Simulation summary

Compound & Symmetry & System & Method & Remark & Result \\
\hline
m-HfO$_2$ & - & strontium–silicon defect pair (SrHf–SiHf), charge -1, spin 1/2, about C1 symmetry, nucleus: O with 1 Si at 1.73 Å, 1 Hf at 2.26 Å and 1 Sr at 2.61 Å, 2.08 Å from the atom with the most spin & r2SCAN on HSE06 geometries & this charge is never the stable one; in a test radical the isotropic part was over 25% off the all-electron value & ¹⁷O Fermi contact term -98.6 MHz; A$_{dip}$(¹⁷O) (A∥ = A$_{iso}$ + 2A_dip) -73.7 MHz \\
bare NiSi(010), in the setting Pnma, whose b is the shortest axis & - & C atom (bonded to H, 2 C and Zr; one of 5 alike) of intact adsorbed ZrCp(NMe2)3, coverage 0.44 per nm² & r2SCAN ΔSCF on r2SCAN+rVV10 geometries & not checked against measurements; the thin slab distorts; the surface is metastable, as it has a lower form; partly dissociated, with a bond stretched by over 18% & initial-state part of the C 1s shift (relative to C bonded to H, 2 C and Zr in gaseous ZrCp(NMe2)3, after adding the adsorbate-free surface's work function) 1.47 eV \\
gaseous SnF2Br & - & name: bromodifluorotin & binary-encounter-Bethe (BEB) theory on G0W0 levels//ωB97X-D3(BJ) & not checked against measurements & k$_{iz}$ (Maxwellian, T$_e$ = 2 eV) 1.6e-16 m³/s; k$_{iz}$ (Maxwellian, T$_e$ = 3 eV) 1.6e-15 m³/s; k$_{iz}$ (Maxwellian, T$_e$ = 5 eV) 1.1e-14 m³/s; k$_{iz}$ (Maxwellian, T$_e$ = 10 eV) 6.3e-14 m³/s \\
α-cristobalite SiO2(101) with 4.9 single silanols per nm² & - & band of the O-H stretch of weakly hydrogen-bonded OH bonded to Si and Zr (one mode per cell) at the reacting site after the step Zr-O-H* + HfCl4 → Zr-O-HfCl3* + HCl (earlier: ZrCl4 binds at O-H and loses Cl as HCl, then H2O replaces the grafted group's Cl with OH, releasing HCl (three times)), 1.6 nm² cell & rev-vdW-DF2 & such values missed their lab check in r2SCAN+rVV10; the product may have lower forms & harmonic frequency 3433 cm^-1 \\
hydroxylated anatase TiO$_2$(001) slab with 4.7 terminally bound OH per nm² of surface & - & surface O atom (bonded to Ti, and to Al of the adsorbate; 0.2 Å below the adsorbate-free surface's top heavy atom) beside the adsorbed product of the step O-H* + AlCl3 → O-AlCl2* + HCl, surface coverage 0.78 nm⁻² & r2SCAN+rVV10 & the real surface's full reconstruction is left out; the product may have lower forms & d(O–Ti) 1.74 angstrom; O–Al bond length to the adsorbate 1.73 angstrom \\
In-Ga-Zn oxide (amorphous, 2:1:3 metal atomic ratio) & - & Zn atom (neighbours O at 1.98, 2.16, 2.17, 2.25 and 2.37 Å; H at 1.74 Å; nearest metal Zn at 2.48 Å; 1.74 Å from the defect) at an O vacancy holding one H (charge +1; as H on metal; the missing O was bonded to 1 In, 1 Ga and 2 Zn; nearest metals Zn at 1.8 Å, Zn at 1.9 Å, In at 2.2 Å, Ga at 2.3 Å and Zn at 3.4 Å) & r2SCAN & not checked against measurements; a learned potential made the glass; without the cell's charged background, about 0.2 eV higher per unit of positive charge; with the core hole its sign may differ & initial-state Zn 1s core-level binding energy shift relative to the Zn average in the defect-free film 0.33 eV; initial-state chemical shift of the Zn 1s XPS binding energy from the same atom's defect-free value 0.67 eV \\
4H-SiC(11$\bar{2}$0)/SiO$_2$ interface structure & - & Si atom (bonded to 2 O at 1.60 to 1.90 Å, 1 C at 1.90 Å and 1 Si at 2.44 Å; 1.6 Å from the defect's centre; 0.6 Å into the amorphous SiO2 from the interface) at an O vacancy with added H (charge +1; 0.7 Å into the amorphous SiO2 from the interface) in a stack & PBEsol ΔSCF on HSE06 geometries & atoms' shifts narrowly missed their lab check; one small model of the interface; the passivant doesn't stay bonded at the defect; the frozen core made Si's shifts 12% too large in test molecules & Si 2p core-level shift (CLS) referenced to the same atom in the defect-free cell 0.54 eV; initial-state Si 2p binding energy shift relative to the same atom in the defect-free structure 1.13 eV; core-hole screening contribution to the Si 2p shift with respect to the same atom in the absence of the defect -0.59 eV \\
SiC & F$\bar{4}$3m & Ge substituting for Si at the Si-core Lomer edge dislocation, Burgers vector 1/2⟨110⟩, line along ⟨110⟩, glide plane (001), core structure: 5/7 ring, one defect per 12.3 Å of line & r2SCAN & this method missed its lab check in Si; the crystal between the cell's cores is strongly sheared & E$_b$ to the dislocation (E$_b$ > 0 attractive), E$_F$ − E$_{VBM}$ = 0.34 eV 0.44 eV; E$_b$ to the dislocation (E$_b$ > 0 attractive), E$_F$ − E$_{VBM}$ = 1.66 eV 0.44 eV \\
Si & Fd$\bar{3}$m & ordered substitutional alloy with Te occupying 1/16 of the Si sites, charge-neutral Si$_{15}$Te cell with R3m symmetry, sheared on the (111) plane in the [11$\bar{2}$] direction, remaining stresses relaxed to zero & r2SCAN & the structure may change to another form before the highest stress; the cell distorts with no load, and only one orientation of that was followed; a metastable form, as the cell has a lower one with no load & shear stress (true) at 10.5% applied shear strain 2.56 GPa; shear stress (true) at 14% applied shear strain 3.22 GPa; shear stress (true) at 17.5% applied shear strain 3.86 GPa; shear stress (true) at 21% applied shear strain 4.53 GPa; shear stress (true) at 24.5% applied shear strain 5.31 GPa; shear stress (true) at 28% applied shear strain 6.09 GPa \\
organosilicate glass (SiCOH) with one methyl group to three Si (modelled as Si30C10O55H30) & - & reaction Si-CH3 + HBr → Si-Br + CH4 of one molecule with one Si-CH3 bond, at one 1.83 Å bond picked as typical, with the attacked Si bonded to 3 O and 1 C, and the leaving C to 3 H and 1 Si at angles of 109°, 111° and 112° to the bond, before the molecule comes & r2SCAN+rVV10 & the glass is a bond-switching model & attacked-Si Bader charge 3.16 e; AIM charge on the departing carbon atom -0.74 e \\
elementary step cyclo[CH$_2$CH$_2$CHCHCH]* → c-C5H6* + H* on the aluminum-terminated Ni$_2$Al$_3$(10$\bar{1}$1) surface & - & - & rev-vdW-DF2 & not checked against measurements & ΔE$_{rxn}$ (species adsorbed separately) 0.02 eV \\
rutile SnO2 & P42/mnm & Al on Sn's site next to Nb on Sn's site, charge +1, spin 1/2, about Cs symmetry, nucleus: Sn with 6 O at 2.07 to 2.08 Å, 4.61 Å from the atom with the most spin & HSE06 & the isotropic part lacks core polarization & isotropic component of the tin-119 hyperfine tensor 16.0 MHz; anisotropic part (A∥ − a)/2 of the ¹¹⁹Sn hyperfine interaction 0.40 MHz \\
isolated Ag adatom on Cu(111) under 1.5% biaxial tensile strain & - & - & RPBE & not checked against measurements & adatom migration barrier for hopping in the most favourable direction 0.041 eV \\
Ga3AlP4 & P-43m & Co on Ga's site, an ordered alloy & HSE06 & - & d$_{NN}$(Co–P) at q = 0 2.32 angstrom; off-center displacement of Co (charge state 0) 0.01 angstrom; d$_{NN}$(Co–P) at q = -1 2.33 angstrom; off-center displacement of Co (charge state -1) 0.00 angstrom \\
wurtzite AlN & P63mc & Cr on Al's site, net spin 1 μB at charge +2 and 2 μB at charge +1 & HSE06 + one-dimensional multiphonon theory & depends on where the coupling is taken; such values missed their lab check badly, and real capture can be far faster & hole capture cross-section σ$_p$ at 300 K via direct multiphonon emission, defect charge q = +1 before capture 2.8e-23 cm²; hole capture cross-section σ$_p$ at 150 K via direct multiphonon emission, defect charge q = +1 before capture 2.9e-24 cm²; hole capture cross-section σ$_p$ at 450 K via direct multiphonon emission, defect charge q = +1 before capture 1e-22 cm²; nonradiative hole capture coefficient at 300 K, direct multiphonon emission, for a centre initially in charge state +1 2.6e-16 cm³/s; local Arrhenius activation energy of the cross-section for capturing a hole at charge +1, near 300 K 0.08 eV \\
Re(0001) surface, no adsorbates or surface termination groups & - & reaction ZnEt2 → ZnEt* + Et* (dissociative adsorption), in-plane supercell area 1.05 nm² & r2SCAN+rVV10 & not checked against measurements & energy of the product relative to the separated reactants -2.48 eV; ΔE$_{rxn}$ from the separated reactants to the product, at the most favourable site found -2.94 eV \\